First-principles data

With ωB97M-V//ωB97X-D3(BJ), we obtain for gaseous Si(GeH3)(OMe)3 (name: (germyl)trimethoxysilane) an O 2p contribution to the orbital from which the electron is removed in vertical ionisation of 38 %, a Ge 4p contribution to the orbital from which the electron is removed in vertical ionisation of 30 %, a H 1s contribution to the orbital from which the electron is removed in vertical ionisation of 12 %, a Si 3p contribution to the orbital from which the electron is removed in vertical ionisation of 6 %, a fraction of the vertically ionized orbital outside the occupied free-atom shells of 5 % and an RMS radius of the orbital vacated by vertical ionization of 2.1 Å.
Calculations on gaseous GaO (name: gallium monoxide) with ωB97M-V//ωB97X-D3(BJ) yield an O 2p contribution to the orbital from which the electron is removed in vertical ionisation of 89 %, a Ga 4p contribution to the orbital from which the electron is removed in vertical ionisation of 9 % and an RMS radius of the orbital vacated by vertical ionization of 1.0 Å.
Calculations on gaseous TaOCl3 (name: trichlorooxotantalum) with ωB97M-V//ωB97X-D3(BJ) yield an O 2p contribution to the orbital from which the electron is removed in vertical ionisation of 50 %, a Cl 3p contribution to the orbital from which the electron is removed in vertical ionisation of 45 % and an RMS radius of the orbital vacated by vertical ionization of 2.0 Å.
Calculations on gaseous IrO2Br2 (name: dibromodioxoiridium) with ωB97M-V//ωB97X-D3(BJ) yield an O 2p contribution to the orbital from which the electron is removed in vertical ionisation of 50 %, an Ir 5d contribution to the orbital from which the electron is removed in vertical ionisation of 40 %, a Br 4p contribution to the orbital from which the electron is removed in vertical ionisation of 9 % and an RMS radius of the orbital vacated by vertical ionization of 1.7 Å.
With ωB97M-V//ωB97X-D3(BJ), we obtain for gaseous COF2 (name: carbonyl fluoride) an O 2p contribution to the orbital from which the electron is removed in vertical ionisation of 80 %, a F 2p contribution to the orbital from which the electron is removed in vertical ionisation of 16 % and an RMS radius of the orbital vacated by vertical ionization of 1.1 Å.
With ωB97M-V//ωB97X-D3(BJ), we obtain for gaseous GeF4(OMe2) (name: (dimethyl ether)tetrafluorogermanium) an O 2p contribution to the orbital from which the electron is removed in vertical ionisation of 64 %, a H 1s contribution to the orbital from which the electron is removed in vertical ionisation of 21 %, a C 2p contribution to the orbital from which the electron is removed in vertical ionisation of 10 %, a F 2p contribution to the orbital from which the electron is removed in vertical ionisation of 4 % and an RMS radius of the orbital vacated by vertical ionization of 1.5 Å.
With ωB97M-V//ωB97X-D3(BJ), we obtain for gaseous SnOF (name: fluorooxotin) an O 2p contribution to the orbital from which the electron is removed in vertical ionisation of 42 %, a Sn 5s contribution to the orbital from which the electron is removed in vertical ionisation of 29 %, a Sn 5p contribution to the orbital from which the electron is removed in vertical ionisation of 18 %, a F 2p contribution to the orbital from which the electron is removed in vertical ionisation of 8 % and an RMS radius of the orbital vacated by vertical ionization of 1.8 Å.
With ωB97M-V//ωB97X-D3(BJ), we obtain for gaseous AsOI (name: iodooxoarsenic) an O 2p contribution to the orbital from which the electron is removed in vertical ionisation of 46 %, an I 5p contribution to the orbital from which the electron is removed in vertical ionisation of 36 %, an As 4p contribution to the orbital from which the electron is removed in vertical ionisation of 9 %, an As 4s contribution to the orbital from which the electron is removed in vertical ionisation of 6 % and an RMS radius of the orbital vacated by vertical ionization of 2.0 Å.
With ωB97M-V//ωB97X-D3(BJ), we obtain for gaseous InMe2(dmae) (name: (2-dimethylaminoethoxo)dimethylindium) an O 2p contribution to the orbital from which the electron is removed in vertical ionisation of 63 %, a C 2p contribution to the orbital from which the electron is removed in vertical ionisation of 22 %, a H 1s contribution to the orbital from which the electron is removed in vertical ionisation of 10 % and an RMS radius of the orbital vacated by vertical ionization of 1.9 Å.
Calculations on gaseous SiH3(OiPr) (name: isopropoxysilane) with ωB97M-V//ωB97X-D3(BJ) yield an O 2p contribution to the orbital from which the electron is removed in vertical ionisation of 57 %, a H 1s contribution to the orbital from which the electron is removed in vertical ionisation of 21 %, a C 2p contribution to the orbital from which the electron is removed in vertical ionisation of 18 % and an RMS radius of the orbital vacated by vertical ionization of 1.8 Å.
Calculations on gaseous SeO2Br (name: bromodioxoselenium) with ωB97M-V//ωB97X-D3(BJ) (remark: spin-contaminated) yield an O 2p contribution to the orbital from which the electron is removed in vertical ionisation of 57 %, a Br 4p contribution to the orbital from which the electron is removed in vertical ionisation of 21 %, a Se 4p contribution to the orbital from which the electron is removed in vertical ionisation of 10 %, a Se 4s contribution to the orbital from which the electron is removed in vertical ionisation of 9 % and an RMS radius of the orbital vacated by vertical ionization of 1.8 Å.
With ωB97M-V//ωB97X-D3(BJ), we obtain for gaseous Si(O)HMe (name: hydrido(methyl)oxosilicon) an O 2p contribution to the orbital from which the electron is removed in vertical ionisation of 80 %, a H 1s contribution to the orbital from which the electron is removed in vertical ionisation of 9 %, a C 2p contribution to the orbital from which the electron is removed in vertical ionisation of 7 % and an RMS radius of the orbital vacated by vertical ionization of 1.4 Å.
Calculations on gaseous TaO2H (name: hydridodioxotantalum) with ωB97M-V//ωB97X-D3(BJ) yield an O 2p contribution to the orbital from which the electron is removed in vertical ionisation of 98 % and an RMS radius of the orbital vacated by vertical ionization of 1.6 Å.
Calculations on gaseous Ge(OAc)2 (name: bis(acetato)germanium) with ωB97M-V//ωB97X-D3(BJ) yield an O 2p contribution to the orbital from which the electron is removed in vertical ionisation of 38 %, a Ge 4s contribution to the orbital from which the electron is removed in vertical ionisation of 28 %, a Ge 4p contribution to the orbital from which the electron is removed in vertical ionisation of 24 %, a C 2p contribution to the orbital from which the electron is removed in vertical ionisation of 6 % and an RMS radius of the orbital vacated by vertical ionization of 2.0 Å.
With ωB97M-V//ωB97X-D3(BJ), we obtain for gaseous Si(OMe)3(OtBu) (name: (tert-butoxy)trimethoxysilane) an O 2p contribution to the orbital from which the electron is removed in vertical ionisation of 66 %, a C 2p contribution to the orbital from which the electron is removed in vertical ionisation of 24 %, a H 1s contribution to the orbital from which the electron is removed in vertical ionisation of 6 % and an RMS radius of the orbital vacated by vertical ionization of 1.9 Å.
With ωB97M-V//ωB97X-D3(BJ), we obtain for gaseous WOF4 (name: tetrafluorooxotungsten) an O 2p contribution to the orbital from which the electron is removed in vertical ionisation of 67 %, a F 2p contribution to the orbital from which the electron is removed in vertical ionisation of 24 %, a W 5d contribution to the orbital from which the electron is removed in vertical ionisation of 8 % and an RMS radius of the orbital vacated by vertical ionization of 1.4 Å.
Calculations on gaseous AlO2 (name: aluminium dioxide) with ωB97M-V//ωB97X-D3(BJ) yield an O 2p contribution to the orbital from which the electron is removed in vertical ionisation of 89 %, an Al 3p contribution to the orbital from which the electron is removed in vertical ionisation of 9 % and an RMS radius of the orbital vacated by vertical ionization of 1.1 Å.
Calculations on gaseous Si(OH)3(OEt) (name: ethoxytrihydroxysilane) with ωB97M-V//ωB97X-D3(BJ) yield an O 2p contribution to the orbital from which the electron is removed in vertical ionisation of 71 %, a C 2p contribution to the orbital from which the electron is removed in vertical ionisation of 18 %, a H 1s contribution to the orbital from which the electron is removed in vertical ionisation of 7 % and an RMS radius of the orbital vacated by vertical ionization of 1.6 Å.
Calculations on gaseous AsO2H (name: hydridodioxoarsenic) with ωB97M-V//ωB97X-D3(BJ) yield an O 2p contribution to the orbital from which the electron is removed in vertical ionisation of 92 %, a H 1s contribution to the orbital from which the electron is removed in vertical ionisation of 5 % and an RMS radius of the orbital vacated by vertical ionization of 1.2 Å.
Calculations on gaseous NbOF3 (name: trifluorooxoniobium) with ωB97M-V//ωB97X-D3(BJ) yield an O 2p contribution to the orbital from which the electron is removed in vertical ionisation of 73 %, a F 2p contribution to the orbital from which the electron is removed in vertical ionisation of 13 %, a Nb 4d contribution to the orbital from which the electron is removed in vertical ionisation of 12 % and an RMS radius of the orbital vacated by vertical ionization of 1.3 Å.
With ωB97M-V//ωB97X-D3(BJ), we obtain for gaseous ZnCl(dmae) (name: chloro(2-dimethylaminoethoxo)zinc) an O 2p contribution to the orbital from which the electron is removed in vertical ionisation of 74 %, a H 1s contribution to the orbital from which the electron is removed in vertical ionisation of 13 %, a C 2p contribution to the orbital from which the electron is removed in vertical ionisation of 4 % and an RMS radius of the orbital vacated by vertical ionization of 1.5 Å.
Calculations on gaseous SiF3(OiPr) (name: trifluoro(isopropoxy)silane) with ωB97M-V//ωB97X-D3(BJ) yield an O 2p contribution to the orbital from which the electron is removed in vertical ionisation of 50 %, a C 2p contribution to the orbital from which the electron is removed in vertical ionisation of 32 %, a H 1s contribution to the orbital from which the electron is removed in vertical ionisation of 10 % and an RMS radius of the orbital vacated by vertical ionization of 1.6 Å.
With ωB97M-V//ωB97X-D3(BJ), we obtain for gaseous AlOF2 (name: difluorooxoaluminium) an O 2p contribution to the orbital from which the electron is removed in vertical ionisation of 93 % and an RMS radius of the orbital vacated by vertical ionization of 1.0 Å.
Calculations on gaseous F3NO (name: trifluoramine oxide) with ωB97M-V//ωB97X-D3(BJ) yield an O 2p contribution to the orbital from which the electron is removed in vertical ionisation of 67 %, a F 2p contribution to the orbital from which the electron is removed in vertical ionisation of 30 % and an RMS radius of the orbital vacated by vertical ionization of 1.3 Å.
With ωB97M-V//ωB97X-D3(BJ), we obtain for gaseous TaO2Br (name: bromodioxotantalum) an O 2p contribution to the orbital from which the electron is removed in vertical ionisation of 96 % and an RMS radius of the orbital vacated by vertical ionization of 1.7 Å.
Calculations on gaseous BO2 (name: boron dioxide) with ωB97M-V//ωB97X-D3(BJ) yield an O 2p contribution to the orbital from which the electron is removed in vertical ionisation of 94 %, a B 2p contribution to the orbital from which the electron is removed in vertical ionisation of 5 % and an RMS radius of the orbital vacated by vertical ionization of 1.4 Å.
Calculations on gaseous W(NO) (name: nitrosyltungsten) with ωB97M-V//ωB97X-D3(BJ) (remark: a ground state's spin is unsure; spin-contaminated) yield an O 2p contribution to the orbital from which the electron is removed in vertical ionisation of 51 %, a W 5d contribution to the orbital from which the electron is removed in vertical ionisation of 26 %, a N 2p contribution to the orbital from which the electron is removed in vertical ionisation of 21 % and an RMS radius of the orbital vacated by vertical ionization of 1.5 Å.
Calculations on gaseous BH2(OiPr) (name: isopropoxyborane) with ωB97M-V//ωB97X-D3(BJ) yield an O 2p contribution to the orbital from which the electron is removed in vertical ionisation of 40 %, a H 1s contribution to the orbital from which the electron is removed in vertical ionisation of 37 %, a B 2p contribution to the orbital from which the electron is removed in vertical ionisation of 11 %, a C 2p contribution to the orbital from which the electron is removed in vertical ionisation of 6 % and an RMS radius of the orbital vacated by vertical ionization of 1.7 Å.
With ωB97M-V//ωB97X-D3(BJ), we obtain for gaseous GaMe2(OiPr) (name: isopropoxodimethylgallium) an O 2p contribution to the orbital from which the electron is removed in vertical ionisation of 69 %, a C 2p contribution to the orbital from which the electron is removed in vertical ionisation of 16 %, a H 1s contribution to the orbital from which the electron is removed in vertical ionisation of 7 %, a Ga 4p contribution to the orbital from which the electron is removed in vertical ionisation of 4 % and an RMS radius of the orbital vacated by vertical ionization of 1.4 Å.
Calculations on gaseous TeO2Br2 (name: dibromodioxotellurium) with ωB97M-V//ωB97X-D3(BJ) yield an O 2p contribution to the orbital from which the electron is removed in vertical ionisation of 92 %, a Br 4p contribution to the orbital from which the electron is removed in vertical ionisation of 6 % and an RMS radius of the orbital vacated by vertical ionization of 1.5 Å.
Calculations on gaseous Mg(OH)(OiPr) (name: hydroxo(isopropoxo)magnesium) with ωB97M-V//ωB97X-D3(BJ) yield an O 2p contribution to the orbital from which the electron is removed in vertical ionisation of 68 %, a H 1s contribution to the orbital from which the electron is removed in vertical ionisation of 15 %, a C 2p contribution to the orbital from which the electron is removed in vertical ionisation of 13 % and an RMS radius of the orbital vacated by vertical ionization of 1.4 Å.
With ωB97M-V//ωB97X-D3(BJ), we obtain for gaseous SbOF2 (name: difluorooxoantimony) an O 2p contribution to the orbital from which the electron is removed in vertical ionisation of 93 % and an RMS radius of the orbital vacated by vertical ionization of 1.0 Å.